Simulation summary

r2SCAN meta-GGA predicts that (Na,La)Ox-inserted amorphous SiO₂/HfO₂ (inserted cations: 75% Na, 25% La) (remark: a learned potential made the glass) has a threshold shift of -1.35 V, an added thickness of 1.87 Å and an energy per cation from its crystalline oxide of -1.08 eV.
r2SCAN+rVV10 gives monoclinic HfO₂ (101̄) covered by NiSi₂ (111) (remark: this method failed a lab check: work of separation) a work of separation of 1.34 J/m².
r2SCAN+rVV10 predicts that CeO₂ (110) covered by VRh₃ (110) (remark: this method failed a lab check: work of separation) has a work of separation of 3.05 J/m².
r2SCAN+rVV10 predicts that P63/mmc Hf(0001) on Fm-3m CeO2(111) (remark: this method failed a lab check: work of separation) has a work of separation of 3.20 J/m².
r2SCAN+rVV10 with HSE06 band edges gives TiNBr on TeO2 (remark: this method failed a lab check: barrier for holes) a hole barrier from the lower sheet into the upper of 0.335 eV.
r2SCAN+rVV10 gives P63/mmc Mg(0001) on Fd-3m Ge(111) (remark: this method failed a lab check: work of separation) a work of separation of 1.57 J/m².
r2SCAN meta-GGA predicts that DyNi₄Si in Cmmm (remark: 4f moments left out) has a net magnetic moment of 0.0 μB/atom.
r2SCAN+rVV10 gives MgTe₂ (100) covered by BaTe (100) a work of separation of 0.461 J/m², a shortest distance across of 3.40 Å and an interface dipole of -1.08 eV.
r2SCAN+rVV10 gives Cu₃NbSe₄ (110) covered by In (101) a shortest distance across of 2.65 Å and an interface dipole of 0.0824 eV.
r2SCAN+rVV10 predicts that ScAl₃N₄ (010) [wurtzite (11-20)] covered by CoSi₂ (111) has a shortest distance across of 1.69 Å and an interface dipole of 2.34 eV.
r2SCAN+rVV10 gives P63/mmc Ru(0001) on P42/mnm MgF2(101) (remark: this method failed a lab check: work of separation) a work of separation of 0.823 J/m².
r2SCAN+rVV10 gives MnPt (001) covered by Al (100) a work of separation of 5.23 J/m², a shortest distance across of 2.61 Å and a contact potential of -0.866 eV.
r2SCAN+rVV10 with HSE06 band edges predicts that the NaF (100)/WS₂ (0001) interface has a valence offset (film less substrate) of -3.29 eV and a conduction offset (film less substrate) of 4.04 eV.
r2SCAN+rVV10 gives Sr₃V₂O₈ (0001) covered by Mg₂V₂O₇ (001) a work of separation of 0.903 J/m², a shortest distance across of 2.04 Å and an interface dipole of 1.68 eV.
r2SCAN meta-GGA predicts that AlBeCuS₇Si₂ in P3₁ has a formation energy of -0.8 eV/atom.
HSE06 + SOC predicts that the junction between In₀.₅Al₀.₀₆₂₅Ga₀.₄₃₇₅As and Al₀.₇₅Ga₀.₂₅As₀.₄₃₇₅Sb₀.₅₆₂₅ (substrate: InP(001)) has an electron barrier from the first layer into the second of 0.930 eV, a hole barrier from the first layer into the second of -0.187 eV, a theoretical first layer's gap of 0.742 eV and a theoretical second layer's gap of 1.49 eV.
r2SCAN+rVV10 with HSE06 band edges predicts that the tetragonal ZrO₂ (101)/AlInN₂ (010) [wurtzite (10-10)] interface has a valence offset (film less substrate) of -1.57 eV and a conduction offset (film less substrate) of 1.60 eV.
r2SCAN+rVV10 with HSE06 band edges predicts that the cubic ZrO₂ (110)/CdTe (110) interface has a valence offset (film less substrate) of -2.73 eV and a conduction offset (film less substrate) of 0.976 eV.
r2SCAN+rVV10 with HSE06 band edges gives the Si (110)/Y₆WO₁₂ (112̄0) interface a valence offset (film less substrate) of 1.93 eV and a conduction offset (film less substrate) of -1.37 eV.
r2SCAN+rVV10 with HSE06 band edges gives a film of bcc W (110) on Pb₂ZrTiO₆ (110) [perovskite (100)] (remark: this method failed a lab check: a barrier's change between two metals on one substrate) a hole barrier of 3.02 eV.
r2SCAN+rVV10 predicts that OsV₂W₂ in I4/mmm (partner: MgO(001)) has a work of adhesion to MgO(001) by r2SCAN+rVV10 of 2.74 J/m².
r2SCAN+rVV10 predicts that TiSi₂ (001) [Fddd] covered by PtCoO₂ (0001), coincidence cell 2 has a work of separation of 6.50 J/m², a shortest distance across of 2.44 Å and a contact potential of 1.85 eV.
r2SCAN meta-GGA gives SrNiO3 in Pnma a net magnetic moment of 0.0 μB/atom.
r2SCAN+rVV10 with HSE06 band edges predicts that a film of Ti₅Si₄ (001) on Sr₃SiO₅ (101) (remark: this method failed a lab check: a barrier's change between two metals on one substrate) has an electron barrier of 1.92 eV and a hole barrier of 3.69 eV.